In2S [P31m], (10-10) surface, 17.1 Å film; BEEF-vdW; ionization energy: 4.36 eV
MgGeN2 [I-42d], (110) surface, 6.6 Å film; GGA-PBEsol; ionization energy: 5.33 eV